Calculated properties

At the r²SCAN level, KAlCr2O8 (C2/m, No. 12) shows a mass per unit volume of 2.85 g/cc, a decomposition energy ΔEd (compound minus competing phases) of -43 meV per atom and a cohesive energy (E_coh) of 5.08 eV atom⁻¹.